DFT results

Task: estimate the r2SCAN+rVV10 result for the etch step (*O)3SiCl + H2O(g) → (*O)2SiCl(OH) + *OH (H2O breaking the Si-O back bond) on low-cristobalite SiO2(101) carrying 4.9 single silanol (≡Si–OH) sites per nm² (A_cell = 1.63 nm²).
Answer: Si-O distance at the transition state (a bond that the reaction forms) 1.75 Å, O-H distance at the transition state (a bond that the reaction forms) 1.31 Å, scissile O–H bond length in the transition structure 1.14 Å, scissile Si–O bond length in the transition structure 2.02 Å and transition-state imaginary frequency ν‡ (lower limit) 829 cm-1